Simulation summary

Task: estimate the DFT (r2SCAN) result for the (001) facet of strontium zinc nitride Sr2ZnN2 (space group I4/mmm) (Sr termination above N) (remark: The ionisation energy lies outside the usual range, so it may be wrong).
Answer: perpendicular relaxation of the outermost strontium atoms away from the slab's central plane 0.04 Å

Q: What does r²SCAN+rVV10 with HSE06 band edges give for antisite arsenic on the aluminum sublattice in indium aluminum arsenide InAl2As3 (space group Cc) (Wyckoff position 4a (0.0, 0.42, 1))?
A: The N_unpaired (q = +2) is 0.00, the N_unpaired (q = +1) is 1, the N_unpaired (q = 0) is 0.00 and the N_unpaired (q = -1) is 1.

Task: estimate the r²SCAN+U result for the (10-10) surface of BaCoO2 (space group P3121) (ending in CoO over Ba).
Answer: site-projected magnetic moment of the outermost Co atoms 2.22 Bohr magnetons

Task: estimate the r²SCAN with HSE06 band edges result for Ge on Zr's site in CaZrGeO5 (space group P-1) (site 1a at 0 0 0, in the growth that favours it most) (remark: further charges may be stable).
Answer: ΔE_f(q = +2) with the Fermi energy at the VBM -0.48 eV, ΔE_f(q = +1) with the Fermi energy at the VBM -1.25 eV and ΔE_f(q = 0) with the Fermi energy at the VBM 0.04 eV

Task: estimate the DFT (r2SCAN) result for a self-trapped electron polaron in SrZnO2 (strontium zinc oxide) (space group Pnma) (remark: no self-trapped carrier was found).
Answer: self-trapping energy 0.00 eV

Q: What does r²SCAN+rVV10 with HSE06 band edges give for Te vacancy in HgCdTe2 (space group P-4m2) (in the growth that favours it most) (remark: further charges may be stable)?
A: The defect formation energy E^f for a mid-gap Fermi level is 1.40 eV.

Q: What does r²SCAN+U give for a random alloy of Gd0.5Y0.5VO3 (space group Pnma)?
A: The mean nearest-neighbor Gd–O bond distance is 2.45 Å and the mean nearest-neighbor Y–O bond distance is 2.43 Å.

Task: estimate the r²SCAN with HSE06 band edges result for nickel on the barium site in barium gold oxide BaAu2O4 (space group I41/a) (Δμ from equilibrium with the host's decomposition products) (remark: further charges may be stable).
Answer: ΔE_f(q = 0) with the Fermi energy at the VBM 4.08 eV and ΔE_f(q = -2) with the Fermi energy at the VBM 9.94 eV

Task: estimate the DFT (r2SCAN) result for the (11-20) surface of hexagonal BaVS3 (space group P63/mmc) (ending in S over BaVS).
Answer: perpendicular relaxation of the outermost sulfur atoms away from the slab's central plane -0.08 Å

Q: What does hybrid DFT (HSE06) give for lithium on the zinc site in barium zinc platinum oxide Ba3ZnPtO6 (space group R-3c)?
A: The acceptor ionization energy (0/−1) is 0.58 eV and the (0/−1) thermodynamic transition level below the conduction band edge is 3.73 eV.

Q: What does hybrid DFT (HSE06) give for SrNi(SeO4)2 (11-212) (space group R-3) (O (out of SrNiSe2O6) termination above O, SrNiSe2O5 (out of SrNiSe2O6) and O, from the bulk band edges)?
A: The valence band maximum below the vacuum level is 9.02 eV.

Q: What does r²SCAN with HSE06 band edges give for Al on Zn's site in brannerite-type ZnV2O6 (space group C2/m) (in the growth that favours it most) (remark: further charges may be stable)?
A: The defect formation energy E^f for a mid-gap Fermi level is -0.18 eV.